Computed values

YTiIr2Al [I-4m2] | r2SCAN meta-GGA | average QTAIM charge of Y 1.81 e | average QTAIM charge of Ti 1.42 e | average QTAIM charge of Ir -2.56 e | average QTAIM charge of Al 1.89 e
MnGa2WO8 [Cmmm] | r²SCAN+U | average QTAIM charge of Mn 2.05 e | average QTAIM charge of Ga 2.05 e | average QTAIM charge of W 3.26 e | average QTAIM charge of O -1.18 e
Fe2NiB [I-4] | r2SCAN meta-GGA | average QTAIM charge of Fe 0.43 e | average QTAIM charge of Ni -0.15 e | average QTAIM charge of B -0.70 e
KNaCd2Br6 [R3] | r²SCAN+rVV10 | average QTAIM charge of K 0.85 e | average QTAIM charge of Na 0.88 e | average QTAIM charge of Cd 1.10 e | average QTAIM charge of Br -0.66 e
Rh5Ir2Pt5 [C2/m] | r2SCAN meta-GGA | average QTAIM charge of Rh 0.17 e | average QTAIM charge of Ir 0.04 e | average QTAIM charge of Pt -0.18 e
RaBAsO5 [P3121] | r2SCAN meta-GGA | average QTAIM charge of Ra 1.73 e | average QTAIM charge of B 2.44 e | average QTAIM charge of As 2.82 e | average QTAIM charge of O -1.40 e
CaAl2 [Imma] | r2SCAN meta-GGA | average QTAIM charge of Ca 1.31 e | average QTAIM charge of Al -0.66 e
Pd3PtB2 [Pm] | r2SCAN meta-GGA | average QTAIM charge of Pd -0.05 e | average QTAIM charge of Pt -0.43 e | average QTAIM charge of B 0.29 e